| formula | case | theory | result |
|---|---|---|---|
| H2O adsorbed on bare Cu(100) | coverage 0.99 per nm², intact | r2SCAN+rVV10 | shortest O(adsorbate)-Cu(surface) bond length 2.18 Å; largest change in O-H bond length on adsorption 0.008 Å |
| SiMe3(OMe) adsorbed on bare Cu2O(111) | coverage 0.81 per nm², intact | r2SCAN+rVV10 | shortest O(adsorbate)-Cu(surface) bond length 1.95 Å; largest change in Si-O bond length on adsorption 0.064 Å; largest change in C-O bond length on adsorption 0.038 Å; largest change in Si-C bond length on adsorption -0.020 Å |